Simulation summary

Crystal & Symmetry & Theory & Bulk modulus [GPa] \\
\hline
CaMgMnO$_4$ & No. 26 & r²SCAN+U & 166 \\